DFT results

cubic BaZrO3 in Pm-3m
functional: MS-PBEl
remark: doubtful
hole mass (harmonic mean over directions): 1.276 m_e

K2TaNbO6 in #160, (1+1) SL
functional: SCAN
remark: doubtful
hole mass (harmonic mean over directions): 1.496 m_e

BaSrAt4 in P-3m1, 1 + 1 superlattice
functional: rev-vdW-DF2
hole mass (harmonic mean over directions): 0.551 m_e

Mg2GeSiN4 in #82
functional: revTPSS
remark: doubtful
hole mass (harmonic mean over directions): 1.411 m_e

ordered Sn0.25Si0.75 in #122
functional: SCAN
hole mass (harmonic mean over directions): 0.220 m_e

Pb2CdS3 in #71
functional: DFT-r2SCAN
hole mass (harmonic mean over directions): 0.298 m_e

SnSeS in #156, (2+2) SL
functional: GLLB-SC
hole mass (harmonic mean over directions): 0.546 m_e

Li2Lu2Pd2SiGe in #156, (3+3) SL
functional: DFT-HSE06
hole mass (harmonic mean over directions): 0.193 m_e

delafossite silver gallium oxide in #166
functional: DFT-PBEsol
remark: doubtful
hole mass (harmonic mean over directions): 0.650 m_e

Cu4Ge2TeSSe4 in #8, (1+1) SL
functional: rSCAN
remark: doubtful: the gap is so narrow that the bands may be inverted
hole mass (harmonic mean over directions): 0.617 m_e

Sn2Pb2SSeTe2 in #160, (2+2) SL
functional: DFT-r2SCAN
hole mass (harmonic mean over directions): 0.113 m_e

TiGeO4 in #4, (4+4) SL
functional: SG4
remark: doubtful
hole mass (harmonic mean over directions): 3.391 m_e

SrSbO2Cl in #11
functional: DFT-r2SCAN
hole mass (harmonic mean over directions): 1.390 m_e

Ba2ZnHgO4 in #10, (1+1) SL
functional: mBEEF
remark: doubtful
hole mass (harmonic mean over directions): 1.623 m_e

MgAsP in I212121, 1 + 1 superlattice
functional: DFT-PBEsol
hole mass (harmonic mean over directions): 0.274 m_e
shear modulus (Hill average): 18.49 GPa
Young's modulus (Hill average): 48.40 GPa
highest zone-centre vibration of the computed cell: 378.9 cm⁻¹
Poisson's ratio (Hill average): 0.309
longitudinal speed of sound in a polycrystal: 4.551 km/s

Sr2MgZnP2F2 in #11, (2+2) SL
functional: DFT-PBEsol
remark: doubtful
hole mass (harmonic mean over directions): 0.473 m_e

HfTiGe2O8 in #13, (2+2) SL
functional: DFT-r2SCAN
hole mass (harmonic mean over directions): 3.114 m_e
median energy of the optical transitions: 7.991 eV

AuAlS2 in #156
functional: DFT-HSE06
hole mass (harmonic mean over directions): 0.542 m_e

ZnSnAsP in I212121, 1 + 1 superlattice
functional: GLLB-SC
hole mass (harmonic mean over directions): 0.118 m_e

NaCaCl3 in #161
functional: DFT-r2SCAN
hole mass (harmonic mean over directions): 1.433 m_e

A-type lutetium oxide in #164
functional: DFT-PBEsol
hole mass (harmonic mean over directions): 0.847 m_e

CuCNSe in R3m
functional: revTPSS
hole mass (harmonic mean over directions): 0.563 m_e

Li3AgH4Se4 in #3
functional: optB88-vdW
hole mass (harmonic mean over directions): 0.746 m_e

CaMgPb2P4 in #82, (1+1) SL
functional: rSCAN
hole mass (harmonic mean over directions): 0.334 m_e

tin monoxide (SnO) in #31
functional: DFT (LDA)
hole mass (harmonic mean over directions): 0.762 m_e

CuAgSc2S4 in #82, (1+1) SL
functional: DFT-PBEsol
hole mass (harmonic mean over directions): 1.289 m_e
median energy of the optical transitions: 3.938 eV

Cd4MgHgSe4Te2 in #25, (1+1) SL
functional: DFT-r2SCAN
hole mass (harmonic mean over directions): 0.290 m_e

HfTiZr2S2Se6 in #6, (1+1) SL
functional: OFR2
hole mass (harmonic mean over directions): 0.300 m_e
median energy of the optical transitions: 2.399 eV

Cs2BiSbS4 in #160, (2+2) SL
functional: DFT-HSE06
hole mass (harmonic mean over directions): 1.692 m_e

Ba2CaMgPb2 in #14, (2+2) SL
functional: DFT-r2SCAN
remark: doubtful: the gap is so narrow that the bands may be inverted
hole mass (harmonic mean over directions): 0.242 m_e

Cd3MgSe2S2 in R3m, 2 + 2 superlattice
functional: DFT-PBEsol
hole mass (harmonic mean over directions): 0.320 m_e
shear modulus (Hill average): 16.20 GPa
Young's modulus (Hill average): 44.28 GPa
elastic constant C11: 83.03 GPa
elastic constant C12: 44.76 GPa
elastic constant C13: 39.28 GPa

A-type lanthanum oxide
functional: DFT-r2SCAN
remark: doubtful
hole mass (harmonic mean over directions): 1.968 m_e